DFT results

We ran r2SCAN+rVV10 on bare buckled-dimer Ge(100), p(2×2) cell, following bromine adsorption to 4.7 × 10¹⁴ cm⁻² (1.28 nm² cell) (remark: from a provisional projection) and found that its initial-state average ICOHP of the back bonds to Ge left unbroken, for surface Ge that gains 1 added Br neighbours is -4.86 eV and its bond-averaged ICOHP for intact back bonds from surface Ge with 1 added Br to neighboring Ge, after modification is -4.91 eV.